[r2SCAN shifted to the HSE06 gap] AgV2O6 (space group P-1, no. 2): n(589 nm) = 1.67